When the tungsten carbide WC2 (space group R-3m) is calculated with r2SCAN, the lowest zone-center optical phonon frequency (negative if imaginary) is -215.5 1/cm. We ran PET-OMAD-S+D3(BJ) (machine-learned potential) on the lithium magnesium tin selenide Li2MgSnSe4 (space group P2/m) and found that its lowest zone-center optical phonon frequency (negative if imaginary) is 53.29 1/cm. When the titanium tin tantalum sulfide TiSnTaS6 (space group P3m1) is calculated with rVV10, the lowest zone-center optical phonon frequency (negative if imaginary) is 22.95 1/cm. When Ba2N2F (space group C2/c) (+1% biaxial strain in the (001) plane) is calculated with r2SCAN, the lowest zone-center optical phonon frequency (negative if imaginary) is 63.92 1/cm. We ran MACE-MPA-0 (machine-learned potential) on Mo2IrRh intermetallic (space group I4/mmm) and found that its lowest zone-center optical phonon frequency (negative if imaginary) is 111.7 1/cm. When Ir2ZnAl intermetallic (space group P4/mmm) is calculated with HSE06, the lowest zone-center optical phonon frequency (negative if imaginary) is 115.0 1/cm. When the hafnium titanium nitride HfTi2N2 (space group Immm) (pressure: 7.5 GPa) is calculated with PBEsol, the lowest zone-center optical phonon frequency (negative if imaginary) is 164.0 1/cm. When PbZnCuAgTe4 (space group I-4) is calculated with r2SCAN (remark: metallic, and in good metals electrons carry most of the heat; the lattice part leaves out scattering by electrons, so may be too high), the lowest zone-center optical phonon frequency (negative if imaginary) is 38.01 1/cm, the direction-averaged lattice contribution to the thermal conductivity at 300 K is 3.371 W/(m·K), the lattice thermal conductivity perpendicular to the c axis at 300 K is 3.517 W/(m·K), the c-axis component of the lattice thermal conductivity tensor at 300 K is 3.079 W/(m·K) and the isotopically pure lattice thermal conductivity κ_pure at 300 K, averaged over x, y and z is 3.393 W/(m·K). When Au2GeS3 (space group Cc) is calculated with MACE-MPA-0 (machine-learned potential), the lowest zone-center optical phonon frequency (negative if imaginary) is 26.69 1/cm. We ran r2SCAN on Rh2Ni2Mg3In intermetallic (space group Fmmm) (-3% biaxial strain parallel to (100)) and found that its lowest zone-center optical phonon frequency (negative if imaginary) is 52.89 1/cm. We ran rVV10 on MgGeO3 (magnesium metagermanate) (space group P21/m) (+3.6% biaxial (001) strain at constant perpendicular cell length) and found that its lowest zone-center optical phonon frequency (negative if imaginary) is 80.43 1/cm. We ran HSE06 on RhCu2Mg3 intermetallic (space group P4/mmm) and found that its lowest zone-center optical phonon frequency (negative if imaginary) is 101.9 1/cm.